Calculations on ZrSiC2 (P3m1) (ordering with P3m1 symmetry, 38% of pairs unlike) with WC (remark: doubtful: it includes the strain energy of another functional's geometry) yield an E − E(P63mc ordering) of -28.92 meV/atom.
Calculations on TaSSe (P-6m2) with RPBE (remark: doubtful: it includes the strain energy of another functional's geometry) yield an E − E(P63mc ordering) of 5.198 meV/atom.
Calculations on In3PAs2 (P3m1) (ordering with P3m1 symmetry, 33% of pairs unlike) with PBEsol yield an E − E(P63mc ordering) of -0.079 meV/atom.
With PET-OMAD-S (machine-learned potential), we obtain for NbSiC2 (P3m1) (P3m1 order with 25% unlike pairs) an E − E(P63mc ordering) of -73.89 meV/atom.